Calculated properties

crystal & symmetry & case & method & remark & result \\
\hline
zinc-blende CdTe & F-43m & vacancy of Te next to interstitial H, in its lowest form at each charge & DD-r²SCAN & the pair may not be bound; not checked against measurements & relaxation volume at charge +3, Fermi level at the top of the valence band 60.8 Å3; V_rel (q = +3, E_F = CBM) 100.7 Å3; lower bound over defect orientations of the formation energy change per unit tensile biaxial strain in the (001) plane, charge +3, Fermi level at VBM -111 meV/%; largest (most positive) strain derivative of the formation energy among defect orientations, (001) biaxial tension, charge state +3, Fermi level at the valence band maximum -92 meV/%; strain derivative of the defect formation energy for uniaxial stress along [110] (tensile strain positive), charge state +3, E_F at the VBM, minimum over defect orientations -58 meV/%; max. dE_f/dε over orientations (uniaxial stress ∥ [110], tensile ε > 0, q = +3, E_F = E_VBM) -40 meV/% \\
monoclinic ZrO2 & P21/c & Sc on Zr's site next to Ta on Zr's site, in its lowest form at each charge & DFT-HSE06 & not checked against measurements & relaxation volume at charge +1, Fermi level at the top of the valence band -4.5 Å3; V_rel (q = +1, E_F = CBM) -5.1 Å3 \\